{"formula": "interstitial Rh in amorphous La2Si2O7", "case": "net charge +3, Fermi energy at midgap, cell average over ground-state sites", "xc": "DD-PBE0 on r2SCAN geometries", "remark": "not checked against measurements; a learned potential made the glass", "solution energy relative to a free Rh atom [eV]": -1.44}
{"formula": "layered hexagonal (held flat) ZnS with Ca on 25% of the cation sites", "case": "stress-free, one quasi-random Zn36Ca12S48 cell", "xc": "r²SCAN", "remark": "the same calculation in HSE06 missed its lab check", "calculated bandgap (counting any defect levels) [eV]": 2.22}
{"formula": "reaction Cu(CF3C(O)CC(CF3)O)(cod)* → Cu(cod)* + CF3C(O)CC(CF3)O* on Cu(111)", "case": "cod: 1,5-cyclooctadiene", "xc": "rev-vdW-DF2", "remark": "this method missed its lab check; no saddle, as the path falls straight to the products; the top lies below the separated reactants or products", "forward barrier on the proposed reaction coordinate, measured from the adsorbed reactant [eV]": -0.02}
{"formula": "saddle point for the gas-phase IrCl(CO)3 + SiH2Cl2 → IrH(CO)3 + SiHCl3 ligand-exchange reaction", "case": "singlet PES, step 2/2", "xc": "ωB97X-D3(BJ)", "Si-Cl internuclear distance for the bond formed in going from reactants to products [Å]": 2.20, "Mayer bond order (MBO) of the Si–Cl bond created during the reaction": 0.86}
{"formula": "*HCOOH → *HCOO + *H on PF3*-precovered Ir(111), 2.9 PF3* nm⁻²", "case": "cell cross-section 1.03 nm^2", "xc": "rev-vdW-DF2", "remark": "this method missed its lab check on clean surfaces' barriers", "activation energy from the adsorbed reactant [eV]": 0.40, "reverse barrier height, Eb,rev, from products at infinite separation on the surface [eV]": 0.95, "change in apparent activation energy relative to the clean surface, both measured from the gas phase [eV]": -0.01}
{"formula": "glassy Hf2Si2O5N2", "case": "one H2 molecule", "xc": "transition-state theory on PBE0-D3(BJ) on r2SCAN+rVV10 geometries", "remark": "not checked against measurements; a learned potential made the glass; uncertain by an order of magnitude or more; a real film may be far more permeable; in some cells what the saddle joins is unconfirmed, or the barrier is only a lower bound for its path", "common logarithm of the infinite-dilution permeability in mol m⁻¹ s⁻¹ Pa⁻¹ at T = 25 °C (median of 5 supercells)": -31.7, "common logarithm of the infinite-dilution permeability in mol m⁻¹ s⁻¹ Pa⁻¹ at T = 200 °C (median of 5 supercells)": -25.0, "common logarithm of the infinite-dilution permeability in mol m⁻¹ s⁻¹ Pa⁻¹ at T = 400 °C (median of 5 supercells)": -21.6, "common logarithm of the infinite-dilution permeability in mol m⁻¹ s⁻¹ Pa⁻¹ at T = 900 °C (median of 5 supercells)": -18.1}
{"formula": "fluorinated α-Al2O3(0001), with 15.3 F per nm²", "case": "reaction Al* + 3 F* + 2 CH3SH(g) → Al vacancy + AlF(SCH3)2(g) + 2 HF(g) at a top Al atom (originally bonded to 3 O and 3 F), 1.37 nm² cell", "xc": "r2SCAN+rVV10", "remark": "this method missed its lab check on which materials etch", "overall energy of reaction per atom etched [eV]": 6.35}
{"formula": "HCHO(ads) → HCO(ads) + H(ads) on Ru(0001) at an O precoverage of 11.8 nm⁻²", "case": "cell cross-section 1.02 nm^2", "xc": "harmonic transition-state theory on RPBE//rev-vdW-DF2", "remark": "the barrier may be too high, as the path starts above the reactants' lowest state", "common logarithm of the rate constant of the back reaction in s⁻¹ per site, at 300 °C and unit coverages": 7.6}
{"formula": "transition state of the gas-phase abstraction Rh(EtCp)(CO)2 + O → Rh(cyclo[C(CHCH3)CHCHCHCH])(CO)2 + OH", "case": "reaction in the triplet state", "xc": "ωB97X-D3(BJ)", "breaking C–H bond length [Å]": 1.29, "Mayer bond order for the C-H bond being cleaved": 0.55, "interatomic distance R(O-H) of the incipient bond [Å]": 1.23, "Mayer bond order of the incipient O···H bond": 0.44}
{"formula": "reaction (Cp)* → cyclo[CCHCHCHCH]* + H* on Si-terminated HfSi(210) (axes b < c < a)", "xc": "optB88-vdW//rev-vdW-DF2", "remark": "not checked against measurements", "ΔEr (each adsorbed species calculated separately) [eV]": 0.13}
{"formula": "amorphous In-Ga-O with In:Ga = 3:1", "case": "In atom (bonded to 6 O at 2.13 to 2.27 Å), melt-quench model no. 8, without defects", "xc": "r²SCAN", "remark": "such values missed their lab check, which had only other elements; a learned potential made the glass", "¹¹⁵In NMR quadrupolar coupling parameter C_Q [MHz]": -147, "asymmetry ηQ of the quadrupole coupling tensor": 0.76}
{"formula": "ZB gallium monoarsenide", "case": "nitrogen interstitial (N_i), total spin moment of 0 μB in the +1 charge state and 1 μB in the 0 charge state, with a metastable structure in the +1 charge state", "xc": "HISS", "remark": "this method missed its lab check", "transition level ε(+1/0) measured from the VBM [eV]": 0.03, "transition level ε(+1/0) measured down from the CBM [eV]": 1.69}
{"formula": "hydroxylated monoclinic HfO2(001), with 7.6 bridging OH per nm²", "case": "surface Hf atom (bonded to 6 O, and to N of the adsorbate; 1.1 Å below the adsorbate-free surface's top heavy atom) beside intact adsorbed aniline, coverage 0.95 per nm²", "xc": "r2SCAN on r2SCAN+rVV10 geometries", "Hf Bader charge (ground state) [e]": 2.63, "q_Bader(Hf) with the core hole (hole charge included) [e]": 2.76}
{"formula": "wurtzite-structure Al0.75Sc0.25N containing 4.17 at.% zinc and 4.17 at.% zirconium relative to total cations", "case": "zero stress, one Al32Sc12Zr2Zn2N48 SQS supercell, coherent switching path through the planar layered-hexagonal structure", "xc": "r²SCAN", "remark": "the same calculation in r2SCAN+rVV10 missed its lab check; real films switch at far lower fields", "forward-switching intrinsic Ec, from the steepest gradient of the energy–polarization path [MV/cm]": 15.2, "Ec,int from the path's maximum slope, backward direction [MV/cm]": 14.6}
{"formula": "a-In–Ga–Zn–O with cation ratio In:Ga:Zn = 2:1:3", "case": "O atom (bonded to 1 Ga and 3 Zn; 3.02 Å from the defect) at interstitial H (charge +1; as a hydroxyl; nearest metals Zn at 2.6 Å, Ga at 2.8 Å, In at 2.8 Å, In at 2.8 Å and Ga at 2.9 Å)", "xc": "r²SCAN", "remark": "not checked against measurements; a learned potential made the glass; includes a lasting rearrangement of the glass; without the cell's charged background, about 0.2 eV higher per unit of positive charge; with the core hole its sign may differ", "O 1s binding energy shift in the initial-state approximation, relative to the O mean in the pristine film [eV]": 0.33, "change in the atom's initial-state O 1s binding energy on introducing the defect [eV]": 0.15}
{"formula": "diamond-cubic germanium", "sg": "Fd-3m, #227", "case": "boron–vacancy pair (B_Ge–V_Ge), net spin moment: 1 μB for charge -2, 0 μB for charge -3", "xc": "DD-r2SCAN + one-dimensional multiphonon theory with HSE06 coupling", "remark": "the pair isn't bound at some charges; less sure for a partly filled level; depends on the cell's size; other routes probably dominate; such values missed their lab check badly, and real capture can be far faster", "electron-capture cross section of the -2 charge state at room temperature, direct multiphonon process [cm²]": 7.6e-17}
{"formula": "Al(CH3)ClI adsorbed on Al-terminated D023-ZrAl3(110)", "xc": "rev-vdW-DF2", "remark": "this method missed its lab check; some starts fell apart, so it may be short-lived", "E_ads (negative if bound) [eV]": -2.02, "energy of formation from Al(s), CH4(g), HCl(g), HI(g) and H2(g) [eV]": -3.42}
{"formula": "beta-Ga2O3", "sg": "C2/m", "case": "Au on Ga's site, on the Ga site with 6 O neighbours at a mean 2.00 Å, net spin 0 μB at charge 0 and 1 μB at charge -1", "xc": "DD-r2SCAN", "remark": "the host also self-traps holes; such values missed their lab check", "Eem^vert (h⁺ capture, initial q = -1) [eV]": 2.34, "vertical hole photoionization energy of the defect in charge state 0 [eV]": 5.23}
{"formula": "gaseous NiMe2(cod)⁻", "case": "doublet, anion of: (1,5-cyclooctadiene)dimethylnickel", "xc": "ωB97X-D3(BJ)", "Hirshfeld charge q(Ni) [e]": 0.14, "net Hirshfeld charge of each methyl (CH3) ligand [e]": -0.39, "summed Hirshfeld atomic charges of the 1,5-cyclooctadiene ligand [e]": -0.37, "unpaired spin population on nickel from Hirshfeld analysis": 1.04, "Hirshfeld ρs per Me ligand": 0.01, "Hirshfeld spin population on the 1,5-cyclooctadiene ligand": -0.07}
{"formula": "amorphous Ga-Zn oxide (Ga:Zn = 2:1)", "case": "Ga atom (with a share of the trapped electrons; neighbours O at 1.86, 1.95 and 2.01 Å; nearest metal Zn at 2.42 Å; 1.7 Å from the defect) at an O vacancy with one H 2.3 Å away (charge -1; as H on metal; the missing O was bonded to 2 Ga and 1 Zn; the metals nearest to the vacant site are Zn at 1.2 Å, Ga at 1.7 Å, Ga at 2.5 Å, Ga at 3.0 Å and Ga at 3.1 Å)", "xc": "r²SCAN", "remark": "a learned potential made the glass; metals trap two of the electrons", "increase in s-electron count within the atomic sphere relative to the same atom without the defect": 0.14}
{"formula": "Y at the bcc Mo Σ9 (114)[1-10] symmetric tilt GB", "case": "0.84 nm² per solute atom", "xc": "PBEsol", "remark": "only its sign in r2SCAN was checked against measurements", "free-surface minus interface segregation energy per solute atom (Rice-Wang, negative = embrittling), with the solute at its as-cleaved surface site [eV]": -0.76}
{"formula": "an extra Ni atom in amorphous Nb2O5", "case": "charge +2, mean over cells' lowest sites", "xc": "r²SCAN", "remark": "this method missed its lab check; a learned potential made the glass", "minimum interatomic distance to Ni [Å]": 1.92}
{"formula": "non-crystalline InGaZnO4", "case": "Zn atom (neighbours O at 1.86, 1.94 and 2.02 Å; nearest metal Zn at 2.84 Å; 2.21 Å from the defect) at an O vacancy with one H 3.5 Å away (charge 0; as H on metal; the missing O was bonded to 1 In, 1 Ga and 2 Zn; the metals nearest to the vacant site are Zn at 1.6 Å, Ga at 2.1 Å, Zn at 2.2 Å, Zn at 2.2 Å and Zn at 3.6 Å)", "xc": "HSE06 on r2SCAN geometries", "remark": "a learned potential made the glass; this form is never the stable one in HSE06", "local s spin magnetization inside the PAW sphere [electrons]": 0.016, "p-orbital spin population in the atom's PAW sphere [electrons]": 0.029, "d contribution to the atomic spin moment inside the PAW sphere [electrons]": 0.006}
{"formula": "bare (110) surface of GaP", "case": "etch step *GaBr2 + Br2(g) → *GaBr2-Br + Br (on 1 P), where Br is shared with Ga (Br2 splitting its Br-Br bond; once the site has reacted with 2 Br2), supercell cross-section 1.25 nm²", "xc": "r2SCAN+rVV10", "length of the newly formed Ga–Br bond in the product [Å]": 2.55}